Simulation summary

r2SCAN+rVV10 gives the reaction MoF6 → MoF4* + F* + F* (in which further bonds part too) on bare tungsten(110) (cell footprint 1.13 nm²) (remark: a structure isn't fully relaxed; other bonds change too; the saddle may be that of another motion) a net Bader charge of the reacting W atom at the TS of 0.21 e, a net Bader charge of the reacting Mo atom at the TS of 2.17 e and a net Bader charge of the reacting F atom at the TS of -0.74 e.